The reaction N-H* + CoCp(CO)2 → N-Co(CO)2* + CpH (first ligand exchange) on β-Si3N4(0001) with 6.0 surface NH2 and 6.0 surface NH species per square nanometre (1.50 nm² surface cell) was studied in rev-vdW-DF2//r2SCAN+rVV10 (remark: r2SCAN+rVV10 missed its lab check on barriers; the path ends above the lowest product, and the step's own rise may be far lower), where its overall kinetic barrier for reaction and desorption (largest cumulative climb between any state and a later one) equals 2.05 eV.
Within BEEF-vdW on rescaled rev-vdW-DF2 geometries, near-surface C diffusion into the Al-terminated Al3Ta(110) slab (θ_C = 1.4 atoms/nm², lowest surface minimum → lowest subsurface minimum ≤ 2.15 Å deep) (remark: not checked against measurements) is found to have an overall ΔE‡ (no ZPE correction) of 1.17 eV.
The ligand transfer F* + BCl3 → Cl* + BFCl2, which hands Cl to a top Sc atom (originally bonded to 5 F; already with 1 Cl in place of as many F) on ScF3(100) surface at its five-coordinated site (1.62 nm² surface cell) was studied in rev-vdW-DF2//r2SCAN+rVV10 (remark: r2SCAN+rVV10 missed its lab check on barriers; a higher saddle may lie on the way; a lower path may exist; other bonds change too; the barrier may be largely the molecule's release from another site; the product has a lower form; the saddle covers only part of the step; the saddle may be that of another motion), where its overall barrier height with desorption, max(E_j − E_i) for state j after state i equals 1.24 eV.
Within r2SCAN+rVV10 on rescaled rev-vdW-DF2 geometries, N penetration into Cu(110) (θ_N = 1.8 atoms/nm², lowest surface minimum → lowest subsurface minimum ≤ 2.15 Å deep) (remark: the same calculation in rev-vdW-DF2 missed its lab check) is found to have an overall ΔE‡ (no ZPE correction) of 0.77 eV.
The etch step *Zr + *OH + HBr(g) → *Zr-Br + H2O(g) (HBr turning OH into H2O; once the site has reacted with 1 HBr) on bare monoclinic ZrO2(-111) (1.33 nm² cell) was studied in rev-vdW-DF2//r2SCAN+rVV10 (remark: not checked against measurements; a higher saddle may lie on the way), where its overall barrier height with desorption, max(E_j − E_i) for state j after state i equals 0.42 eV.
The etch step (*Si)2(*SiCl)SnCl → the surface without it + SnCl2(g) (SnCl2 leaving, with its neighbour's Cl; Sn in place of the reacting Si atom) on Si(100)(2×1) with two Cl atoms per dimer (one on each Si) (1.18 nm² surface cell) was studied in RPBE//r2SCAN+rVV10 (remark: r2SCAN+rVV10 missed its lab check on barriers; for the first to leave a perfect terrace; other bonds change too; the saddle may be that of another motion), where its overall barrier height (greatest energy of any state above any preceding one, desorption steps included) equals 3.34 eV.
The etch step *HfF4 + *O + HF(g) + HF(g) → *HfF4-F + *O-H + HF(g) (HF splitting its H-F bond over HfF4 and O, with a second HF as the proton's relay) on fluorinated (-111)-oriented slab of monoclinic HfO2 with 18.3 × 10¹⁴ fluorine atoms per cm² (1.31 nm² cell, Hf site starting with 1.96, 1.98 and 2.22 Å bonds to O and 2.01, 2.05, 2.14 and 2.34 Å bonds to F) was studied in r2SCAN+rVV10 (remark: not checked against measurements; a better way to the gas may need less; the surface is metastable, as it has a lower form), where its overall barrier height with desorption, max(E_j − E_i) for state j after state i equals 1.80 eV.
Within rev-vdW-DF2//r2SCAN+rVV10, the etch step *PH2 + *PH → *P + PH3(g) (PH3 forming from PH2 and a neighbouring PH; once the site has reacted with 3 HCl) on bare GaP(110) (1.25 nm² cell) (remark: not checked against measurements; a better way to the gas may need less; the initial surface may have a lower form) is found to have an overall barrier height (greatest energy of any state above any preceding one, desorption steps included) of 1.98 eV.
Within r2SCAN+rVV10 on rescaled rev-vdW-DF2 geometries, inward diffusion of O at the Al/Co-terminated CoAl(110) surface (the most weakly bound atom of an adsorbed layer of 4.4 O atoms/nm² (3 per cell), with the others left on the surface, from its most stable site on the surface to that up to 2.15 Å deep) (remark: not checked against measurements; the slab may have a lower magnetic state; a lower route may have been missed; the saddle leads to a state with another adatom moved) is found to have an overall ΔE‡ (no ZPE correction) of 2.41 eV.
The etch step *PH2 + *PH → *P + PH3(g) (PH3 forming from PH2 and a neighbouring PH; once the site has reacted with 3 HCl) on clean InP(110) (1.47 nm² surface cell) was studied in ωB97M-V//r2SCAN+rVV10 (remark: not checked against measurements; a better way to the gas may need less; a higher saddle may lie on the way; the initial surface may have a lower form; the reference surface relaxed to a lower form; the saddle covers only a later part of the step), where its overall barrier height with desorption, max(E_j − E_i) for state j after state i equals 1.52 eV.
Within rev-vdW-DF2//r2SCAN+rVV10, the ligand transfer F* + CH3COCl → Cl* + CH3COF, which hands Cl to a top Ga atom (originally bonded to 3 F and 2 O) on fluorinated β-Ga2O3(010), with 11.6 F per nm² (1.37 nm² cell) (remark: r2SCAN+rVV10 missed its lab check on barriers; a lower path may exist; a more strongly bound state lies off this path; the barrier may be largely the molecule's release from another site; the ligand ends on another atom; the saddle covers only part of the step; the surface is metastable, as it has a lower form) is found to have an overall barrier height with desorption, max(E_j − E_i) for state j after state i of 0.53 eV.
near-surface B diffusion into the Al-terminated Al3Ti(110) slab (1.4 × 10¹⁴ B atoms/cm², migration from the most favorable site no deeper than 2.15 Å to the most favorable one 2.15–5 Å deep) was studied in RPBE on rescaled rev-vdW-DF2 geometries (remark: not checked against measurements), where its overall ΔE‡ (no ZPE correction) equals 1.41 eV.
F diffusion into the Al-terminated γ-TiAl(110) surface (indices of the four-atom cell, the most weakly bound atom of an adsorbed layer of 4.4 F atoms/nm² (3 per cell), with the others left on the surface, from its most stable site on the surface to that up to 2.15 Å deep) was studied in rev-vdW-DF2 (remark: not checked against measurements; the saddle leads to a state with another adatom moved), where its overall ΔE‡ (no ZPE correction) equals 2.47 eV, its change in the energy barrier on including zero-point energy equals 0 eV and its rate prefactor ν at 300 °C equals 3.8e+12 s⁻¹.
The ligand transfer F* + Si(CH3)3(NMe2) → NMe2* + SiF(CH3)3, which hands NMe2 to a top Al atom (originally bonded to 5 F) on five-coordinate site of α-AlF3(01-12) (1.92 nm² surface cell) was studied in rev-vdW-DF2//r2SCAN+rVV10 (remark: r2SCAN+rVV10 missed its lab check on barriers; the product has a lower form), where its overall barrier height with desorption, max(E_j − E_i) for state j after state i equals 2.23 eV.
Within RPBE//r2SCAN+rVV10, the reaction O-H* + O-Ta(NMe2)4* → (O)2Ta(NMe2)3* + HNMe2 (later ligand exchange; following O-H* + Ta(NMe2)5 → O-Ta(NMe2)4* + HNMe2; the grafted Ta is bonded to one O of the surface) on hydroxylated hexagonal La2O3(0001), with 10.0 OH per nm² (1.20 nm² cell) (remark: r2SCAN+rVV10 missed its lab check on barriers; the path ends above the lowest product, and the step's own rise may be far lower) is found to have an overall kinetic barrier for reaction and desorption (largest cumulative climb between any state and a later one) of 0.54 eV.
Within r2SCAN+rVV10, the etch step *OH + *OH → *O + H2O(g) (H2O forming from OH and a neighbouring OH; once the site has reacted with 2 HBr) on bare (110) surface of rutile SnO2 (1.29 nm² surface cell) (remark: not checked against measurements; a higher saddle may lie on the way; includes a rearrangement after desorption; sensitive to the slab's thickness; the initial surface may have a lower form) is found to have an overall barrier height (greatest energy of any state above any preceding one, desorption steps included) of 2.57 eV.
The reaction O-H* + Al(OMe)3 → O-Al(OMe)2* + MeOH (first ligand exchange) on hydroxylated α-Al2O3(0001) surface bearing 15.3 bridging OH per nm² (1.37 nm² supercell) was studied in HSE06-D3(BJ)//r2SCAN+rVV10 (remark: r2SCAN+rVV10 missed its lab check on barriers; the path ends above the lowest product, and the step's own rise may be far lower), where its overall kinetic barrier (largest E_later − E_earlier over all pairs of states, counting desorption) equals 1.17 eV.
Within r2SCAN+rVV10, the etch step *In + *OH + HF(g) + HF(g) → *In-F + HF(g) + H2O(g) (HF turning OH into H2O, with a second HF as the proton's relay) on hydroxylated bixbyite In2O3(111), with 3.4 bridging OH per nm² (1.78 nm² cell) (remark: not checked against measurements; a barrierless path may exist; a higher saddle may lie on the way; includes a rearrangement after desorption; the saddle covers only a later part of the step; the saddle may be that of another motion) is found to have an overall barrier height (greatest energy of any state above any preceding one, desorption steps included) of 2.05 eV.
The etch step *RuO + *F → RuOF(g) (the Ru is an adatom, and takes F from the terrace) on Ru(10-10) with 1.1×10¹⁴ cm⁻² F adsorbed on the terrace (0.92 nm² surface cell) was studied in rev-vdW-DF2//r2SCAN+rVV10 (remark: not checked against measurements; its electronic state is in doubt; r2SCAN+rVV10's magnetism here may be an artefact; the open-shell product is less sure), where its overall barrier height with desorption, max(E_j − E_i) for state j after state i equals 6.00 eV.
inward migration of hydrogen at the Co/Si-terminated (110) surface of CoSi2 (weakest-bound atom of a 9.9 atoms/nm² H adlayer (8 per supercell), from its preferred adsorption site to its preferred subsurface site in the top 2.15 Å, others still adsorbed) was studied in RPBE on rescaled rev-vdW-DF2 geometries (remark: not checked against measurements; metastable, as a structure with another adatom moved lies lower; the saddle leads to a state with another adatom moved), where its overall ΔE‡ (no ZPE correction) equals 1.29 eV.
Within rev-vdW-DF2, inward diffusion of H at the ferromagnetic Ni(111) surface (weakest-bound atom of a 14.7 atoms/nm² H adlayer (7 per supercell), from its preferred adsorption site to its preferred subsurface site in the top 2.15 Å, others still adsorbed) (remark: not checked against measurements; the saddle leads to a state with another adatom moved) is found to have an overall ΔE‡ (no ZPE correction) of 0.72 eV, a change in the energy barrier on including zero-point energy of 0.01 eV and a rate prefactor ν at 300 °C of 9.7e+12 s⁻¹.
Within r2SCAN+rVV10, the etch step (*O)2SiF2 + HF(g) + H2O(g) → (*O)SiF3 + *OH + H2O(g) (HF breaking the Si-O back bond, with H2O as the proton's relay; once the site has reacted with 2 HF) on bare siloxane-reconstructed α-quartz SiO2(0001) (1.44 nm² surface cell) (remark: this method missed its lab check on barriers; a better way to the gas may need less) is found to have an overall barrier height (greatest energy of any state above any preceding one, desorption steps included) of 0.65 eV.
S penetration into Ta(110) (θ_S = 1.6 atoms/nm², lowest surface minimum → lowest subsurface minimum ≤ 2.15 Å deep) was studied in BEEF-vdW on rescaled rev-vdW-DF2 geometries (remark: not checked against measurements; the saddle leads to a state with a displaced host atom), where its overall ΔE‡ (no ZPE correction) equals 3.47 eV.
The ligand transfer F* + Zn(C2H5)2 → C2H5* + ZnF(C2H5), which hands C2H5 to a top Zr atom (originally bonded to 6 F) on ZrF4 (β polymorph), (-111) surface (1.80 nm² surface cell) was studied in rev-vdW-DF2//r2SCAN+rVV10 (remark: r2SCAN+rVV10 missed its lab check on barriers; a lower path may exist; the product has a lower form), where its overall barrier height with desorption, max(E_j − E_i) for state j after state i equals 2.25 eV.
The reaction O-H* + O-Zr(C5H5)(NMe2)2* → (O)2Zr(C5H5)(NMe2)* + HNMe2 (later ligand exchange; following O-H* + ZrCp(NMe2)3 → O-Zr(C5H5)(NMe2)2* + HNMe2; the grafted Zr is bonded to two O of the surface) on amorphous InGaZnO4 with 6.9 OH per nm² (1.16 nm² cell) was studied in HSE06-D3(BJ)//r2SCAN+rVV10 (remark: r2SCAN+rVV10 missed its lab check on barriers; a higher saddle may lie on the way; may be largely strain; one patch of a glass that a learned potential made; the path ends above the lowest product, and the step's own rise may be far lower), where its overall kinetic barrier for reaction and desorption (largest cumulative climb between any state and a later one) equals 1.56 eV.
F diffusing outward at the Ni-terminated δ-phase Ni2Si(100) surface (lattice axes b < a < c, F coverage 9.6 nm⁻² (5 atoms per cell), most weakly bound adatom moved from its most stable site up to 2.15 Å deep to its most stable surface site, other adatoms remaining on the surface) was studied in RPBE on rescaled rev-vdW-DF2 geometries (remark: not checked against measurements; the layer reconstructs the surface, and other reconstructions may be lower; a whole plane shifted sideways, so it may depend on the slab's size; the saddle leads to a state with another adatom moved), where its overall ΔE‡ (no ZPE correction) equals 0.22 eV.
Within r2SCAN+rVV10, the ligand transfer F* + BBr3 → Br* + BFBr2, which hands Br to a top Hf atom (originally bonded to 6 F) on (100) surface of HfF4 (1.52 nm² surface cell) (remark: this method missed its lab check on barriers; a lower path may exist; a more strongly bound state lies off this path) is found to have an overall barrier height with desorption, max(E_j − E_i) for state j after state i of 0.41 eV.
The etch step *Ta + *OH + HF(g) → *Ta-F + H2O(g) (HF turning OH into H2O) on a-Ta2O5 surface with OH coverage of 4.7 nm⁻² (site Ta initially bonded to O at 1.90, 1.90, 1.90, 2.04, 2.09 and 2.10 Å, 1.27 nm² cell) was studied in r2SCAN+rVV10 (remark: not checked against measurements; a better way to the gas may need less; a higher saddle may lie on the way; one patch of a glass that a learned potential made; other bonds change too; the saddle covers only a later part of the step; the surface is metastable, as it has a lower form), where its overall barrier height (greatest energy of any state above any preceding one, desorption steps included) equals 1.46 eV.
Within HSE06-D3(BJ)//r2SCAN+rVV10, the ligand transfer F* + Ti(NMe2)4 → NMe2* + TiF(NMe2)3, which hands NMe2 to a top Li atom (originally bonded to 5 F) on LiF(100) (1.18 nm² cell) (remark: r2SCAN+rVV10 missed its lab check on barriers; a higher saddle may lie on the way; a lower path may exist; the saddle may be that of another motion) is found to have an overall barrier height with desorption, max(E_j − E_i) for state j after state i of 2.54 eV.
Within BEEF-vdW on rescaled rev-vdW-DF2 geometries, subsurface H migration toward the (111) surface of Mo (H coverage 15.5 nm⁻² (8 per cell), least strongly bound atom, lowest-energy site at depth 2.15–4.3 Å → lowest-energy subsurface site at depth ≤ 2.15 Å, others stay on the surface) (remark: not checked against measurements; the saddle leads to a state with another adatom moved) is found to have an overall ΔE‡ (no ZPE correction) of 0.25 eV.
inward diffusion of P at the Si-terminated Mo3Si(110) surface (1.5 P atoms/nm², from its most stable site on the surface to that up to 2.15 Å deep) was studied in r2SCAN+rVV10 on rescaled rev-vdW-DF2 geometries (remark: not checked against measurements; the saddle leads to a state with a displaced host atom), where its overall ΔE‡ (no ZPE correction) equals 3.33 eV.
Within RPBE on rescaled rev-vdW-DF2 geometries, inward diffusion of S at the Si-terminated NbSi2(10-12) surface (1.0 S atoms/nm², from its most stable site on the surface to that up to 2.15 Å deep) (remark: not checked against measurements; a lower route may have been missed; the saddle leads to a state with a displaced host atom) is found to have an overall ΔE‡ (no ZPE correction) of 5.29 eV.